Calculated properties

Ti2CrCN2 (space group I4mm) by DFT-PBEsol (remark: not the ground state) -> formation enthalpy -1.2 eV/atom
In5AsSb4 (space group R-3m) by DFT-HSE06 (remark: doubtful: it includes the strain energy of another functional's geometry) -> formation enthalpy 0.0 eV/atom